Simulation summary

Compound, Case, Theory, Remark, "Unrelaxed trap level (0 → -1, initial-state geometry) above the valence band top of amorphous In3GaZn2O8 [eV]", "E_rel (q: 0 → -1, after the vertical transition) [eV]", "Unrelaxed trap level (-1 → 0, initial-state geometry) above the valence band top of amorphous In3GaZn2O8 [eV]", "E_rel (q: -1 → 0, after the vertical transition) [eV]", "Offset ΔQ of the potential energy minima in the configuration coordinate diagram, 0/-1 [amu^½ Å]"
"substitutional nitrogen (N_O) near the interface in an amorphous HfO2-on-In3GaZn2O8 stack, both layers amorphous", "6.4 Å into the amorphous In3GaZn2O8 from interface 1, at a site bonded to 1 Ga + 2 In + 1 Zn", HSE06, one site in one model; a metastable level; the glass itself may hold the carrier; this method missed its lab check; includes rebonding, 2.98, 1.25, 0.57, 1.16, 9.1